Computed values

With DFT-r2SCAN, we obtain for TiMn4Sn (F-43m, No. 216) a volume-specific absorption cross-section σ_abs/V of a small sphere in H₂O (400–700 nm) of 13 μm²/μm³ and a volume-specific absorption cross-section σ_abs/V of a small sphere in H₂O (700–1350 nm) of 3.3 μm²/μm³. With DFT-r2SCAN, we obtain for Ba2Pt6GeB (R-3m, No. 166) a per-atom electron population of the occupied Ba(5p) states of 6.0, a Ba 5p-band center vs. E_F (occupied states) of -13.09 eV, a per-atom electron population of the occupied Pt(5d) states of 9.1, a Pt 5d-band center vs. E_F (occupied states) of -3.21 eV, a per-atom electron population of the occupied Ge(4s) states of 1.5 and a Ge 4s-band center vs. E_F (occupied states) of -9.52 eV. With DFT-r2SCAN, we obtain for Sc4CN (P2/m, No. 10) a formation energy from the elements of -0.99 eV/atom. With DFT-r2SCAN, we obtain for CeRhAl4Si2 (P4/mmm, No. 123) a plasma frequency of 2.79 eV, a Fermi velocity v_F (rms) of 3.89 ×10⁵ m/s, a ρλ of 28.5 ×10⁻¹⁶ Ω m², a lowest Drude plasma frequency of 2.19 eV, a max. plasma freq. of 3.05 eV and a ρ_0λ along the best axis of 24.6 ×10⁻¹⁶ Ω m². Calculations on C3H5N5O3Zn (Cc, No. 9) with r²SCAN+rVV10 yield a m*_h,b of 7.6 m₀, a hole effective mass along a of 9.6 m₀ and a hole effective mass m_h* normal to the (001) plane of 28 m₀. With DFT-r2SCAN, we obtain for Y4Ir2Au (R-3m) (remark: metallic, and in good metals electrons carry most of the heat) a Pugh ratio (K/G) of 2.73, a longitudinal acoustic velocity of 3.96 km s⁻¹, a transverse wave speed c_T of 1.97 km s⁻¹, a Debye velocity of 2.21 km s⁻¹, a Debye temperature of 230 K and a κ_L,min of 0.54 W/(m K). Calculations on La6Ag5 (Immm, No. 71) with DFT-r2SCAN yield a PDOS(E_F) of lanthanum 5d orbitals per eV per atom of La of 1.51, a PDOS(E_F) of lanthanum 4f orbitals per eV per atom of La of 0.14 and a PDOS(E_F) of silver 4d orbitals per eV per atom of Ag of 0.090. Calculations on HfZr12Al3 (P4/mmm, No. 123) with DFT-r2SCAN yield a width of the energy range where the principal components of Re ε differ in sign of 0.00 eV and a ⟨ε_2^inter⟩ (800–2500 nm) of 56.